Simulation summary

hybrid DFT (HSE06) predicts that BaAuAs$_2$ (#63) has a formation enthalpy of -0.71 eV atom⁻¹.

MS-B86bl gives In$_3$GaPAs$_3$ (#156) a formation enthalpy of -0.23 eV atom⁻¹.

RPA@r2SCAN gives VAu (#11) a formation enthalpy of -0.01 eV atom⁻¹.

DFT (r2SCAN) gives KAgF$_2$ (#194) a formation enthalpy of -2.01 eV atom⁻¹.

rMS-RPBEl predicts that Sn$_2$PtS$_4$Se$_2$ (#12) (remark: doubtful: it includes the strain energy of another functional's geometry) has a formation enthalpy of -0.32 eV atom⁻¹.

SOGGA predicts that TiCuRhGa (F-43m) has a formation enthalpy of -0.54 eV atom⁻¹.

DFT (r2SCAN) gives PbMgCd2Zn2Se6 (Cm) a formation enthalpy of -0.83 eV atom⁻¹.

DFT (PBEsol) predicts that Gd2La2O3N (Pm) has a formation enthalpy of -2.67 eV atom⁻¹.

SCAN predicts that Ti2CB (P-3m1) has a formation enthalpy of -0.71 eV atom⁻¹.

mBEEF gives Hf$_3$NbC$_2$N$_2$ (#65) (remark: doubtful: it includes the strain energy of another functional's geometry) a formation enthalpy of -1.31 eV atom⁻¹.

r2SCAN+rVV10 predicts that Sn$_2$TiS$_6$ (#12) has a formation enthalpy of -0.88 eV atom⁻¹.

hybrid DFT (HSE06) predicts that CrFeCoSn (#216) has a formation enthalpy of 0.11 eV atom⁻¹.

DFT (LDA) gives CdSbO$_2$F (#11) (remark: doubtful: it includes the strain energy of another functional's geometry) a formation enthalpy of -1.76 eV atom⁻¹.

DFT (r2SCAN) predicts that Sn$_2$ClF$_5$ (#107) has a formation enthalpy of -2.31 eV atom⁻¹.

DFT (r2SCAN) gives Mg$_2$BeSTe$_2$ (#44) a formation enthalpy of -0.94 eV atom⁻¹.

DFT (r2SCAN) predicts that AuGa5Te8 (P-42m) has a formation enthalpy of -0.36 eV atom⁻¹.

rMS-RPBEl gives TiV$_6$Ga (#38) (remark: doubtful: it includes the strain energy of another functional's geometry) a formation enthalpy of -0.10 eV atom⁻¹.

DFT (PBEsol) gives Hf$_2$GeN$_4$ (#164) a formation enthalpy of -0.81 eV atom⁻¹.

hybrid DFT (HSE06) predicts that LuSc3B8 (P6/mmm) has a formation enthalpy of -0.86 eV atom⁻¹.

DFT (r2SCAN) predicts that MgZnSi$_2$Sb$_4$ (#82) has a formation enthalpy of -0.06 eV atom⁻¹.

SevenNet-0 (machine-learned potential) gives UNI (P4/nmm) (remark: doubtful: it includes the strain energy of another functional's geometry) a formation enthalpy of -1.42 eV atom⁻¹.

SevenNet-0 (machine-learned potential) predicts that titanium orthosilicate (TiSiO$_4$) (#82) has a formation enthalpy of -2.96 eV atom⁻¹.

PET-OMat-S (machine-learned potential) gives Ta2Co (I4/mcm) a formation enthalpy of -0.24 eV atom⁻¹.

AM05 predicts that Zn$_3$In$_2$Te$_2$ (#166) (remark: doubtful: it includes the strain energy of another functional's geometry) has a formation enthalpy of 0.05 eV atom⁻¹.

hybrid DFT (HSE06) gives Nb$_2$Mo$_2$CN$_3$ (#6) (remark: doubtful: it includes the strain energy of another functional's geometry) a formation enthalpy of -0.75 eV atom⁻¹.

r2SCAN+D3(BJ)-ATM gives NaN3 (I4/mcm) a formation enthalpy of -0.15 eV atom⁻¹. Experiment gives NaN3 (R-3m) a formation enthalpy of 5.19 kcal/mol, or 0.0563 eV/atom (298 K).

DFT (PBEsol) predicts that Mo$_4$Cu$_3$Pt (#42) has a formation enthalpy of 0.08 eV atom⁻¹.

DFT (PBEsol) predicts that CuAg$_3$Br$_4$ (#215) has a formation enthalpy of -0.36 eV atom⁻¹.

r2SCAN-L predicts that CaAuRuSi$_2$ (#119) has a formation enthalpy of -0.49 eV atom⁻¹.

RPA@r2SCAN predicts that half-Heusler HfIrAs (F-43m) has a formation enthalpy of -0.93 eV atom⁻¹.

hybrid DFT (HSE06) gives Nb$_2$WAu$_2$ (#139) a formation enthalpy of -0.13 eV atom⁻¹.

N12 gives Ag$_2$CdSiO$_4$ (#121) a formation enthalpy of -1.31 eV atom⁻¹.